r2SCAN on r2SCAN+rVV10 geometries run on α-cristobalite SiO2(101) with 4.9 single silanols per nm², N atom (in AlClH2N; bonded to 2 H and Al; accepting an H bond from O) of the adsorbed product of the step O-AlCl2* + NH3 → O-AlCl(NH2)* + HCl (earlier: AlCl3 monomer binds at O-H and loses Cl as HCl), coverage 0.61 per nm² (remark: the product may have lower forms) finished: Bader effective charge of nitrogen in the ground state = -1.57 e, atoms-in-molecules (AIM) charge on N with the core vacancy present and its charge counted = -1.34 e, number of electrons gained by the adsorbate on core-hole formation from Bader analysis, which overestimates the charge transfer = 0.14
DFT (r2SCAN) run on β-Si3N4, H at an interstitial site complexed with Ti replacing Si (H_i–Ti_Si), q = +1 finished: Bader partial charge q on one nitrogen atom lying 1.1 Å from the defect center = -1.98 e, Bader partial charge q on one nitrogen atom lying 1.9 Å from the defect center = -2.03 e, Bader partial charge q on one nitrogen atom lying 2.3 Å from the defect center = -2.02 e, Bader partial charge q on one nitrogen atom lying 2.4 Å from the defect center = -2.27 e, Si Bader charge averaged over 3 atoms located 2.5 Å from the center of the defect = 3.08 e, q_Bader(N) for one atom 2.8 Å from the defect center (lower of 2 distinct values at this distance) = -2.31 e
DFT (r2SCAN) run on wurtzite AlN (space group P6_3mc), H at an interstitial site complexed with H at an interstitial site (H_i–H_i), charge 0, atom: N with 4 Al at 1.87 to 1.92 Å, 2.1 Å from the defect finished: ground-state partial charge on nitrogen from Bader analysis = -2.37 e, defect-induced change in the Bader charge on nitrogen = 0.03 e